When a sheet of Pb4S2TeSe is calculated with GGA-PBEsol, the formation energy per atom is -0.36 eV per atom.

When a neutral Zn vacancy (site 2 of 5) in Mg3Zn5O8 [R3m] (48-atom cell, from the pure elements) is calculated with GGA-PBEsol, the formation enthalpy is 5.72 eV.

When Y2Ag2Te3Se [P-3m1] is calculated with MACE-MPA-0 (machine-learned potential), the bulk elastic modulus is 48 GPa.

We ran HSE on the (11-20) surface of Cu2SnP2 [P-3m1] (3.8 Å film) and found that its electronic density of states near the Fermi level (within about 0.2 eV) is 0.477 states/eV per atom.

When a Be substitutional on Si (site 2 of 2) in SiSe2 [P2_1/c] (1 of 8 replaced) is calculated with r2SCAN+rVV10+SOC, the energy of substitution is 1.04 eV.

We ran SOGGA on In3Al2P5 [C2/m] and found that its electronic density of states near the Fermi level (within about 0.2 eV) is 0.433 states/eV per atom.

When the (010) surface of Rb3LuF6 [C2/m] (9.9 Å film) is calculated with GGA-PBEsol, the electron affinity (EA) is 1.92 eV.

We ran PBEsol+DMFT on PdCrO4 [Cmmm] and found that its calculated bandgap energy is 0.00 eV.

We ran TM on Zr6C5O (0 1 0) [C2/m] (14.8 Å thick film) and found that its electronic density of states near the Fermi level (within about 0.2 eV) is 0.372 states/eV per atom.

When Hf2PtSe4Te2 [Cm] is calculated with r2SCAN+D3(BJ), the reciprocal of the direction-averaged inverse hole effective mass is 0.246 m₀.

When Mg2Ge2Se3Te3 [Cm] is calculated with GGA-PBEsol (remark: doubtful: it relaxed to a cell whose proportions differ from the given one's by over 8%), the formation energy per atom is -0.37 eV per atom.

We ran DFT-LDA on a neutral Ag vacancy defect in AgCu9 [Cmmm] (simulation box of 50 atoms) and found that its electronic density of states near the Fermi level (within about 0.4 eV) is 0.285 states/eV per atom.

When the (11-20) surface of KBaSb [P63/mmc] (8.9 Å film) is calculated with GGA-PBEsol, the calculated direct gap Eg,dir is 0.151 eV.

When Pt3Ag2 (10-11) [P-3m1] (9.4 Å thick film) is calculated with PET-MAD-S 1.6 (machine-learned potential), the surface energy σ is 1.54 J m⁻².

We ran r2SCAN+rVV10 on a 2D slab of TiSn3S3Se5 [Pm] (2L) (remark: doubtful) and found that its electron affinity (EA) is 5.96 eV.

When L21 Co2FeAl is calculated with PBEsol+DMFT, the long-time d-shell moment in the paramagnet (maximum over sites) is 2.564 μB and the largest instantaneous d-shell moment m_inst is 2.776 μB.